Calculated properties

Task: estimate the rVV10 result for Ga2TeS (P63mc) (at 1 GPa) (remark: without LO-TO splitting).
Answer: highest Γ-point phonon frequency 293 cm⁻¹

Task: estimate the r2SCAN result for As1 Ti1 Zr1 (I4/mmm, No. 139) (under 10 GPa pressure).
Answer: volume 16.6 Å³/atom

Task: estimate the PBEsol+D3 result for Ga2 In1 La1 Zn1 (Imm2, No. 44) (at the lattice parameters of LaAuInGa2).
Answer: computed energy band gap 0.00 eV

Q: What does LDA give for TaNbMoMn (Imm2)?
A: The DOS near E_F (about ±0.4 eV) is 0.668 states/eV per atom.